Computed values

DFT-HSE06 predicts that Rb₂HgF₄ in R3m has a calculated E_gap of 4.04 eV.
r2SCAN linear response predicts that SrRu2O6 in P-31m (transition: Néel) has a mean-field Néel temperature T_N from linear-response theory of 820 K, a linear-response Curie–Weiss temperature ΘCW of -894 K, a magnon bandwidth from linear-response theory of 170 meV and a spin-wave speed c from linear-response exchange parameters of 60.6 km/s.
DFT-PBE predicts that Lu3S4 in I-43d has a formation energy of -1.84 eV atom⁻¹.
DFT-PBE predicts that BaP₂N₄ in P-31m has a calculated min. direct gap of 4.14 eV.
DFT-r2SCAN gives ScMnNi4 in P63mc an average volume per atom of 12.7 Å³/atom.
DFT-PBE gives VWB₄ in P6₃mc (no spin) a mass density of 8.76 g/cm^3, an E_coh of 6.98 eV atom⁻¹ and a Fermi-level density of states of 0.35 per eV per atom.
DFT-PBE gives AgO (silver(I,III) oxide) in P4/mbm a formation energy of -0.06 eV atom⁻¹. Experimentally, Ag2O2 (P21/c) has a formation enthalpy of -5.8 kcal/mol (298 K).
r2SCAN+rVV10 predicts that TlY₂O₃Cl₃ in P-3m1 has a mass density of 5.19 g/cm^3, a formation energy ΔEcp relative to the most competing phases of 5 meV atom⁻¹ and an E_coh of 5.24 eV atom⁻¹.
DFT-r2SCAN predicts that Sr₂ZrGeO₆ in P6₃/mmc has a mass density of 5.55 g/cm^3 and an E_coh of 6.04 eV atom⁻¹.
DFT-r2SCAN gives ordered Hf₀.₅Zr₀.₅ in Pmmm a net magnetic moment μ of 0.00 μB/atom.
DFT-r2SCAN predicts that CaZn₅ in P6/mmm has a formation energy of -0.27 eV atom⁻¹. In the lab, it shows a formation enthalpy of -138.1 kJ/mol (ξ).
DFT-r2SCAN predicts that Zr₂CoAl₃ in R-3m has a bulk modulus B0 of 125 GPa.